When the H interstitial in PbPd6Ca in P4/mmm, no. 123 is calculated with r2SCAN meta-GGA, the H binding energy (one added atom) is 0.51 eV, the ΔV on adding one H atom is 2.1 Å3 and the ΔM_tot of the cell on adding one H atom is 0.00 μ_B.
We ran r2SCAN meta-GGA on the H interstitial in Al4SmSr in F-43m, no. 216 (remark: 4f moments left out) and found that its H binding energy (one added atom) is -0.03 eV, its ΔV on adding one H atom is 3.3 Å3 and its ΔM_tot of the cell on adding one H atom is 0.00 μ_B.
We ran r2SCAN meta-GGA on the H interstitial in ZnPdGd in P-62m, no. 189 and found that its H binding energy (one added atom) is 0.23 eV, its ΔV on adding one H atom is 4.2 Å3 and its ΔM_tot of the cell on adding one H atom is 29.98 μ_B.
We ran r2SCAN meta-GGA on the H interstitial in Pd2IrSc3Sm3 in P-62m, no. 189 (remark: 4f moments left out) and found that its H binding energy (one added atom) is 0.69 eV, its ΔV on adding one H atom is 2.5 Å3 and its ΔM_tot of the cell on adding one H atom is 0.00 μ_B.
We ran r2SCAN meta-GGA on interstitial H in ScNi2B2C in I4/mmm and found that its H binding energy (one added atom) is -0.77 eV, its ΔV on adding one H atom is 3.1 Å3 and its ΔM_tot of the cell on adding one H atom is 0.00 μ_B.
We ran r2SCAN meta-GGA on the H interstitial in Sn4Ir6GeB2 in Amm2, no. 38 and found that its H binding energy (one added atom) is -0.53 eV, its ΔV on adding one H atom is 8.1 Å3 and its ΔM_tot of the cell on adding one H atom is 0.00 μ_B.
We ran r2SCAN meta-GGA on interstitial H in Lu2Pd in I4/mmm and found that its H binding energy (one added atom) is 1.17 eV, its ΔV on adding one H atom is -2.4 Å3 and its ΔM_tot of the cell on adding one H atom is 0.00 μ_B.
When the H interstitial in TlNi2Tb5 in I4/mcm, no. 140 is calculated with r2SCAN meta-GGA, the H binding energy (one added atom) is 1.19 eV and the ΔV on adding one H atom is 0.9 Å3.
We ran r2SCAN meta-GGA on interstitial H in L12 TiCo3 in Pm-3m and found that its H binding energy (one added atom) is 0.07 eV, its ΔV on adding one H atom is 0.9 Å3 and its ΔM_tot of the cell on adding one H atom is -1.01 μ_B.
When the H interstitial in Mg2Lu Laves phase is calculated with r2SCAN meta-GGA, the H binding energy (one added atom) is 0.53 eV, the ΔV on adding one H atom is 1.2 Å3 and the ΔM_tot of the cell on adding one H atom is 0.00 μ_B.
When the H interstitial in Re2LuBC in Cmcm, no. 63 is calculated with DFT-LDA, the H binding energy (one added atom) is -0.53 eV, the ΔV on adding one H atom is 1.9 Å3 and the ΔM_tot of the cell on adding one H atom is 0.00 μ_B.
When the H interstitial in CoUGe3 in I4mm, no. 107 is calculated with r2SCAN meta-GGA, the H binding energy (one added atom) is -0.49 eV, the ΔV on adding one H atom is 3.3 Å3 and the ΔM_tot of the cell on adding one H atom is 0.08 μ_B.
When the H interstitial in NaCl-type TmN is calculated with r2SCAN meta-GGA (remark: 4f moments left out), the H binding energy (one added atom) is -1.17 eV, the ΔV on adding one H atom is 1.9 Å3 and the ΔM_tot of the cell on adding one H atom is 0.00 μ_B.
When the H interstitial in Cu4PdLa in Cmmm, no. 65 is calculated with r2SCAN meta-GGA, the H binding energy (one added atom) is 0.06 eV, the ΔV on adding one H atom is 1.7 Å3 and the ΔM_tot of the cell on adding one H atom is 0.00 μ_B.
We ran r2SCAN meta-GGA on interstitial H in Lu5Pd2Bi in I4/mcm and found that its H binding energy (one added atom) is 1.06 eV, its ΔV on adding one H atom is 1.5 Å3 and its ΔM_tot of the cell on adding one H atom is 0.00 μ_B.
We ran r2SCAN meta-GGA on interstitial H in Zr7Pd13 in P4/mmm and found that its H binding energy (one added atom) is 0.14 eV, its ΔV on adding one H atom is 2.1 Å3 and its ΔM_tot of the cell on adding one H atom is 0.00 μ_B.
We ran GGA-PBEsol on the H interstitial in Pt2YSi2 in C2/m, no. 12 and found that its H binding energy (one added atom) is -0.44 eV, its ΔV on adding one H atom is 2.3 Å3 and its ΔM_tot of the cell on adding one H atom is 0.00 μ_B.
When the H interstitial in Ga5Zr3 in Cmcm, no. 63 is calculated with r2SCAN meta-GGA, the H binding energy (one added atom) is -0.24 eV, the ΔV on adding one H atom is 2.2 Å3 and the ΔM_tot of the cell on adding one H atom is 0.00 μ_B.
We ran r2SCAN meta-GGA on the H interstitial in Pt3Zr3Y2 in Cmcm, no. 63 and found that its H binding energy (one added atom) is 1.02 eV, its ΔV on adding one H atom is 1.0 Å3 and its ΔM_tot of the cell on adding one H atom is 0.00 μ_B.
When the H interstitial in InPd2Pr in P63/mmc, no. 194 is calculated with r2SCAN meta-GGA (remark: 4f moments left out), the H binding energy (one added atom) is 0.30 eV, the ΔV on adding one H atom is 4.1 Å3 and the ΔM_tot of the cell on adding one H atom is 0.00 μ_B.
When the H interstitial in GaPd2 in Pnma, no. 62 is calculated with r2SCAN meta-GGA, the H binding energy (one added atom) is -0.42 eV, the ΔV on adding one H atom is 3.5 Å3 and the ΔM_tot of the cell on adding one H atom is 0.00 μ_B.
When interstitial H in HoRuIrSi2 in P4/nmm is calculated with r2SCAN meta-GGA (remark: 4f moments left out), the H binding energy (one added atom) is -0.21 eV, the ΔV on adding one H atom is 1.9 Å3 and the ΔM_tot of the cell on adding one H atom is 0.00 μ_B.
We ran r2SCAN meta-GGA on the H interstitial in PtTbP in P-6m2, no. 187 (remark: 4f moments left out) and found that its H binding energy (one added atom) is 0.08 eV, its ΔV on adding one H atom is 2.5 Å3 and its ΔM_tot of the cell on adding one H atom is 0.00 μ_B.
We ran r2SCAN meta-GGA on the H interstitial in Ga9Rh2 in Pc, no. 7 and found that its H binding energy (one added atom) is -0.35 eV, its ΔV on adding one H atom is 3.8 Å3 and its ΔM_tot of the cell on adding one H atom is 0.00 μ_B.